Computed values

Calculations on the dissociative (e,2e) ionization of gas-phase Nb(SH)2 to SH⁺ and neutral Nb(SH) with r2SCAN-D4//ωB97X-D3(BJ) (remark: not checked against measurements) yield a thermodynamic threshold (T = 0 K) of 14.01 eV. With r2SCAN-D4//ωB97X-D3(BJ), we obtain for the gas-phase dissociative ionization e⁻ + Ta(OH)3 → Ta(OH)2 + OH⁺ + 2 e⁻ (remark: not checked against measurements; a ground state's spin is unsure) a thermodynamic threshold (T = 0 K) of 18.13 eV.